{"formula": "clean Ir(111)", "case": "surface Ir atom (bonded to 9 Ir, and to Mo of the adsorbate; 0.2 Å above the adsorbate-free surface's top heavy atom) beside intact adsorbed MoF6, areal coverage of 0.98 per square nanometer", "xc": "r²SCAN on r²SCAN+rVV10 geometries", "remark": "partly dissociated, with a bond stretched by over 18%", "atoms-in-molecules (AIM) charge on Ir in the ground state [e]": -0.26, "Ir Bader charge (core-hole state, incl. hole charge) [e]": -0.39}